PBEsol + Landauer transport gives aluminum at the symmetric [1-10] tilt boundary Σ3 (112) of fcc copper (occupying Cu lattice sites, 1.6 solutes per nm²) (remark: the same calculation in r2SCAN missed its lab check on pure metals' clean boundaries; may not be converged) an added area-specific resistance vs. the undoped boundary of 0.027 fΩ m², a resistance-area product of 0.131 fΩ m², a mean electron reflectance of 12.9 % and a Landauer conductance per unit area of 0.9831 ×10¹⁵ S/m².

r²SCAN+rVV10 predicts that one Y atom on free-standing pristine hexagonal bilayer SiO2 (remark: not checked against measurements; the path didn't fully converge; a trap on the path costs more to leave) has a penetration barrier through the sheet from the landing site of 1.34 eV.

r²SCAN with semicore states gives a Ga atom (bonded to 4 O at 1.83 to 1.86 Å) in melt-quenched amorphous InGaZnO4 (quench rate 3 K/ps) (pristine, quenched model 1) (remark: such values missed their lab check; a learned potential made the glass) a nuclear quadrupole coupling constant C_Q of ⁷¹Ga of -19.2 MHz.

RPBE-D3//r²SCAN+rVV10 predicts that MeCHO adsorbed on hydroxylated anatase TiO2(001), with 4.7 terminal OH per nm² (coverage 0.78 per nm², intact) (remark: not checked against measurements; the real surface's reconstruction is left out; at best metastable, as a reacted form is lower in r2SCAN+rVV10) has an adsorption energy (negative if bound) of -0.43 eV.

transition-state theory on r²SCAN+rVV10 predicts that the reaction Hf(NEtMe)4 → C12H31HfN4* + H* (by C-H scission; Hf(NEtMe)4 = tetrakis(ethylmethylamido)hafnium) at a full inhibitor layer of butanal (bound by butanal → C4H7O* + ½ H2; 4.0 per nm²), less one molecule per cell, on pristine W(110) (surface cell area 1.48 nm², p = 10 Pa) (remark: not checked against measurements; with estimated vibrations) has an Arrhenius activation energy E_a with the adsorbed state as initial state, T = 250 °C of 0.63 eV, a log10 of the first-order pre-exponential factor for reaction of the adsorbed species in s⁻¹ at 250 °C of 9.4, a log10 of the rate constant from the adsorbed state in s⁻¹ at 250 °C of 3.3 and a log10 of the reactive sticking coefficient at 250 °C of -7.5.

DFT (r2SCAN) gives ZnO (space group P6_3mc) doped with 8.8×10²⁰ cm⁻³ of Ti replacing 2.08% of the Zn atoms (neutral dopants on a regular lattice, r2SCAN cell of the dopant-free crystal, SOC off) (remark: not checked against measurements) a mean energy of the second-lowest Ti d level in the conduction band (above the valence band edge) of 2.96 eV, a bottom of the second-lowest Ti d level in the conduction band (above the valence band edge) of 2.92 eV, a top of the second-lowest Ti d level in the conduction band (above the valence band edge) of 3.02 eV, a filling of the second-lowest Ti d level in the conduction band of 0.0 % and a share on Ti of the second-lowest Ti d level in the conduction band of 65 %.

PBE0-D3(BJ)//ωB97X-D3(BJ) predicts that the gas-phase dissociative ionization e⁻ + CBr3 → CBr2 + Br⁺ + 2 e⁻ (remark: not checked against measurements) has a minimum energy thermochemically required for the reaction at 0 K of 14.27 eV.

HSE06 + Boltzmann transport with a constant mean free path gives Ca5Si3 in I4/mcm (r2SCAN structure) (remark: not checked against measurements; the structure isn't fully relaxed; its Fermi surface is small, so slight doping could change this greatly) a transverse orbital magnetoresistance ratio averaged over three axes for field times mean free path of 100 T nm of 2.5 %, a transverse orbital magnetoresistance ratio averaged over three axes for field times mean free path of 1000 T nm of 140 %, an orbital LMR at B × MFP = 100 T nm (mean of three axes) of 0.40 % and an orbital LMR at B × MFP = 1000 T nm (mean of three axes) of 4.5 %.

DFT (r2SCAN) gives the metal atom (of those within 4 Å) whose 1s level changes most at interstitial H (charge +1) in amorphous mixed oxide of indium, gallium and zinc in the atomic proportions 1:1:2 (remark: such values missed their lab check; a learned potential made the glass) an average magnitude of C_Q(⁷¹Ga) over 7 such Ga sites of 17.3 MHz, a lowest absolute value of e²qQ/h (C_Q) for ⁷¹Ga among 7 such sites occupied by gallium of 6.9 MHz, a ⁷¹Ga nuclear quadrupole coupling constant C_Q (largest absolute value, 7 sites with Ga in that position) of 27.5 MHz and a 1σ dispersion of the absolute quadrupole coupling constant C_Q of gallium-71 over 7 sites occupied by gallium of 6.6 MHz.

r²SCAN molecular dynamics predicts that a primary C recoil in C in Fd-3m (184-atom cell, T = 0 K, struck atom bound to 4 C atoms, initial momentum tilted about 3° from [110] and 37° from the direction of a bonding partner, C atom 2.5 Å forward along the recoil axis at a lateral offset of 0.1 Å) (remark: not checked against measurements; run without spin, though a magnetic state lies lower) has a stored energy E_stored of the relaxed displacement damage from a primary knock-on atom of 61.6 eV of 25.61 eV.

r²SCAN+rVV10 gives monoclinic ZrO2, space group P21/c, with Sc on 3.12% and Ta on 3.12% of cation sites (zero pressure, one Zr30ScTaO64 SQS) an effective CN of Sc of 6.6, a mean Sc bond length of 2.156 angstrom, an effective CN of Zr of 6.7, a mean Zr bond length of 2.141 angstrom, an effective CN of Ta of 6.6 and a mean Ta bond length of 2.044 angstrom.

r²SCAN+rVV10 gives the reaction In-O + HF → In-F + H-O of one molecule with one In-O bond in amorphous In2O3 (at one 2.3 Å bond picked as typical, with the attacked In bonded to 7 O, and the leaving O to 4 In at angles of 99°, 107° and 121° to the bond, in the product) (remark: a learned potential made the glass; other bonds change too; the molecule falls apart with no barrier) a partial charge of the attacked indium from Bader analysis of 2.00 e, a partial charge (Bader) on the leaving O of -1.31 e, a Bader charge on the F atom of the molecule of -0.81 e and a Bader charge of the transferred hydrogen of 0.66 e.

transition-state theory on ωB97M(2)//PBE0-D3(BJ) gives the gas-phase reaction Ti(OEt)4 + HF → TiF(OEt)3 + EtOH (remark: not checked against measurements; the reactants first form a complex; the barrier from the reactants' complex may be much higher) a log10 of the rate per molecule in s⁻¹ at a co-reactant partial pressure of 100 Pa and 200 °C of 4.9, a log10 of the rate per molecule in s⁻¹ at a co-reactant partial pressure of 100 Pa and 300 °C of 4.4 and a log10 of the rate per molecule in s⁻¹ at a co-reactant partial pressure of 100 Pa and 400 °C of 4.1.

DFT-PBEsol gives Si-substituted HfO2 with the tetragonal P42/nmc structure and an Si cation fraction of 6.25% (0% biaxial strain relative to the polar phase's (111) plane, lowest-energy orientation for this phase, one Hf30Si2O64 SQS cell) (remark: not checked against measurements; the tetragonal cell is distorted, and is tetragonal only on average) a mean electronic dielectric constant of 5.02.

r²SCAN+rVV10 predicts that the etch step (*N)2(*NH)Si(NH2) + HI(g) → (*N)2(*NH)SiI + NH3(g) (HI replacing NH2) on β-Si3N4(0001) with 6.0 NH2 and 6.0 NH per nm² (1.50 nm² cell) (remark: this method missed its lab check on barriers; a higher saddle may lie on the way; the saddle covers only a later part of the step; the saddle covers only part of the step; the saddle may be that of another motion) has a barrier for the reverse step, starting from the adsorbed products of 1.28 eV.

r²SCAN+rVV10 on rescaled r²SCAN geometries gives Cl trapped at a vacancy in Mo in Im-3m (Cl next to 9 Mo) (remark: not checked against measurements) a vacancy trapping energy of interstitial chlorine neglecting zero-point energy (positive when trapping is favorable) of 6.28 eV and an energy released when the vacancy captures an interstitial Cl atom (positive if exothermic, with r²SCAN zero-point correction) of 6.32 eV.

rev-vdW-DF2 gives SF6 on TiN(111) with the next N layer replaced by a full layer of O (coverage 1.08 per nm², reacted: split into SF4 (on Ti) and 2 × F (on Ti), 2 S-F bonds opened) (remark: not checked against measurements; an idealized termination; other products may be lower) a reactive adsorption energy relative to the gas-phase molecule (negative = exothermic) of -3.30 eV.

DFT-PBEsol predicts that the step along [1-10] on the (110) surface of WSi2 (C11b structure, unreconstructed, one layer high, from the vicinal (3 3 -2) surface with terraces 11.7 Å wide, third lowest-energy edge termination in PBEsol at midway chemical potentials, whose least coordinated atom is W with 5 neighbours, with 1 fewer Si atom per period than the crystal and its terraces would have, for the Si atom with 7 neighbours within 3.13 Å) has a displacement Δz from the ideal bulk site along the outward normal of the vicinal surface of 0.01 angstrom and an average relative bond-length change Δd/d_bulk of 0.0 %.

DFT (r2SCAN) gives an O atom (bonded to 2 In and 2 Zn at 2.00 to 2.16 Å) in amorphous mixed oxide of indium, gallium and zinc in the atomic proportions 3:1:2 (pristine, quenched model 1) (remark: such values missed their lab check; a learned potential made the glass) a nuclear quadrupole coupling constant C_Q of ¹⁷O of -1.07 MHz and an EFG tensor asymmetry of 0.81.

PBE0-D3(BJ)//ωB97X-D3(BJ) predicts that the gas-phase dissociative ionization e⁻ + NbFCl → NbCl + F⁺ + 2 e⁻ (remark: not checked against measurements) has a minimum energy thermochemically required for the reaction at 0 K of 23.71 eV.

RPBE//rev-vdW-DF2 gives Ru(chd)(CO)3 adsorbed on Al-terminated RuAl(100) precovered with 4.3 C2H5 per nm² (1.61 nm² cell, chd: 1,3-cyclohexadiene) (remark: the same calculation in rev-vdW-DF2 missed its lab check on clean surfaces) an adsorption energy E_ads (negative = bound) of 0.54 eV and a change in adsorbate binding energy from the clean surface (positive = weakened, negative = strengthened) of 0.26 eV.

LAK + Boltzmann transport with a constant mean free path predicts that antiperovskite Sc3SnC (relaxed using the r2SCAN functional) (remark: not checked against measurements) has a transverse orbital magnetoresistance ratio averaged over three axes for field times mean free path of 100 T nm of 0.20 %, a transverse orbital magnetoresistance ratio averaged over three axes for field times mean free path of 1000 T nm of 13 %, an orbital LMR at B × MFP = 100 T nm (mean of three axes) of 0.042 % and an orbital LMR at B × MFP = 1000 T nm (mean of three axes) of 1.7 %.

rev-vdW-DF2 gives solid Ni(C12H28NP2STe)2 (C12H28NP2STe has SMILES CC(C)P(=S)(N=P([Te-])(C(C)C)C(C)C)C(C)C) (molecular solid, space group: P-1, formula units per primitive cell: 1) a volumetric mass density of 1.681 g/cm^3 and a wavenumber of the lowest-lying optical phonon at the Brillouin zone center of 39 cm⁻¹.

harmonic transition-state theory on RPBE//rev-vdW-DF2 predicts that ligand dissociation on Al/Ir-terminated IrAl(110) (*Ir(cyclo[CCHCHCHCH])(C2H4)2 → *Ir(C2H4)2 + *cyclo[CCHCHCHCH]) has a log₁₀ of the forward rate constant k_f (s⁻¹) at 200 °C of 8.0, a log₁₀ of the forward rate constant k_f (s⁻¹) at 300 °C of 9.0, a log₁₀ of the forward rate constant k_f (s⁻¹) at 400 °C of 9.8 and a log10 of the reverse rate coefficient in s⁻¹ per surface site at 300 °C, for unit coverages of the reacting species of 7.4.